Mo1 Se1 Te1 in No. 31, freestanding sheet, 1-layer
functional: rVV10
remark: doubtful
ionization potential: 5.06 eV